Computed values

[r2SCAN meta-GGA] CoNiSi (space group Pnma, #62): theoretical density = 7.59 g cm⁻³, formation energy with respect to competing phases = 6 meV/atom, cohesive energy (E_coh) = 5.08 eV per atom, density of states at the Fermi level = 0.34 per eV per atom
[r2SCAN meta-GGA] IrAl5 (space group I4/mcm, #140): theoretical density = 5.45 g cm⁻³, formation energy with respect to competing phases = 10 meV/atom, cohesive energy (E_coh) = 4.67 eV per atom, density of states at the Fermi level = 0.26 per eV per atom
[r2SCAN+rVV10] BN (space group P63/mmc): theoretical density = 2.17 g cm⁻³, formation energy with respect to competing phases = 14 meV/atom, cohesive energy (E_coh) = 6.94 eV per atom [measured: density 2.25 g/cm³ (graphite-like, crystal specific gravity), cohesive energy 6.6 eV per atom (hexagonal)]
[r2SCAN meta-GGA] CaCu4As3 (space group P4/mmm): theoretical density = 6.46 g cm⁻³, formation energy with respect to competing phases = 18 meV/atom, cohesive energy (E_coh) = 3.64 eV per atom, density of states at the Fermi level = 0.26 per eV per atom
[r2SCAN meta-GGA] TiTa4 (space group R-3m, #166): theoretical density = 14.38 g cm⁻³, formation energy with respect to competing phases = 54 meV/atom, cohesive energy (E_coh) = 7.21 eV per atom, density of states at the Fermi level = 1.43 per eV per atom
[r2SCAN meta-GGA] zinc orthosilicate phase II: theoretical density = 4.67 g cm⁻³, formation energy with respect to competing phases = 15 meV/atom, cohesive energy (E_coh) = 4.96 eV per atom [measured: Zn2SiO4 (willemite, R-3): density 4 g/cm³ (specific gravity of mineral)]
[r2SCAN meta-GGA] Sr2OTe (space group P4/nmm, #129): theoretical density = 4.86 g cm⁻³, formation energy with respect to competing phases = 1 meV/atom, cohesive energy (E_coh) = 4.68 eV per atom
[r2SCAN meta-GGA] magnesium scandium sulfide thiospinel: theoretical density = 2.66 g cm⁻³, formation energy with respect to competing phases = -14 meV/atom, cohesive energy (E_coh) = 5.15 eV per atom
[r2SCAN meta-GGA] YBiO4 (space group P2/c, #13): theoretical density = 7.61 g cm⁻³, formation energy with respect to competing phases = -7 meV/atom, cohesive energy (E_coh) = 5.14 eV per atom
[r2SCAN+rVV10] CdSeO3 (space group Pnma): theoretical density = 5.94 g cm⁻³, formation energy with respect to competing phases = -69 meV/atom, cohesive energy (E_coh) = 3.69 eV per atom
[r2SCAN meta-GGA] Hf2ZrSnN (space group Cmcm, #63): theoretical density = 10.85 g cm⁻³, formation energy with respect to competing phases = 49 meV/atom, cohesive energy (E_coh) = 6.34 eV per atom, density of states at the Fermi level = 0.46 per eV per atom
[r2SCAN meta-GGA] Mn7InN2 (space group P4/mmm, #123): theoretical density = 6.68 g cm⁻³, formation energy with respect to competing phases = 1 meV/atom, cohesive energy (E_coh) = 3.78 eV per atom, density of states at the Fermi level = 0.53 per eV per atom
[r2SCAN+rVV10] La2Y2O (space group P4/mmm): theoretical density = 5.91 g cm⁻³, formation energy with respect to competing phases = 49 meV/atom, cohesive energy (E_coh) = 5.26 eV per atom, density of states at the Fermi level = 0.72 per eV per atom
[r2SCAN+rVV10] γ-Nb4N3 (space group I4/mmm): theoretical density = 8.30 g cm⁻³, formation energy with respect to competing phases = 76 meV/atom, cohesive energy (E_coh) = 7.13 eV per atom, density of states at the Fermi level = 0.35 per eV per atom [measured: NbN0.75 (alloy, γ, I4/mmm): density 8.32 g/cm³ (pycnometric)]
[r2SCAN+U] orthorhombic manganese(II) orthovanadate: theoretical density = 4.24 g cm⁻³, formation energy with respect to competing phases = -18 meV/atom
[r2SCAN meta-GGA] CaCu2Al3 (space group P6/mmm, #191): theoretical density = 4.06 g cm⁻³, formation energy with respect to competing phases = -9 meV/atom, cohesive energy (E_coh) = 3.80 eV per atom, density of states at the Fermi level = 0.25 per eV per atom
[HSE06+D3] ScGeTe4 (space group Cmc21, #36): theoretical density = 6.44 g cm⁻³, formation energy with respect to competing phases = 48 meV/atom
[r2SCAN meta-GGA] hafnium disulphide (space group P-3m1, #164): theoretical density = 5.70 g cm⁻³, formation energy with respect to competing phases = -96 meV/atom, cohesive energy (E_coh) = 5.89 eV per atom [measured: density 6.03 g/cm³]
[r2SCAN meta-GGA] Fe13Co3 (space group Pm-3m): theoretical density = 8.17 g cm⁻³, formation energy with respect to competing phases = 11 meV/atom, cohesive energy (E_coh) = 4.77 eV per atom, density of states at the Fermi level = 0.43 per eV per atom
[r2SCAN+rVV10] Rb2Mg2Te3 (space group Pnma, #62): theoretical density = 3.92 g cm⁻³, formation energy with respect to competing phases = 124 meV/atom, cohesive energy (E_coh) = 2.91 eV per atom
[r2SCAN+rVV10] SmB6O8[B(OH)3](OH)5 (space group P-1, #2): theoretical density = 2.85 g cm⁻³, formation energy with respect to competing phases = -5 meV/atom
[r2SCAN+rVV10] CuAsTe (space group Pnma): theoretical density = 6.06 g cm⁻³, formation energy with respect to competing phases = -7 meV/atom, cohesive energy (E_coh) = 3.27 eV per atom, density of states at the Fermi level = 0.19 per eV per atom
[r2SCAN+rVV10] Sr3ErRhO6 (space group R-3c, #167): theoretical density = 6.83 g cm⁻³, formation energy with respect to competing phases = -65 meV/atom
[r2SCAN meta-GGA] Sc3TlN (space group Pm-3m): theoretical density = 6.65 g cm⁻³, formation energy with respect to competing phases = -109 meV/atom, cohesive energy (E_coh) = 4.99 eV per atom, density of states at the Fermi level = 0.46 per eV per atom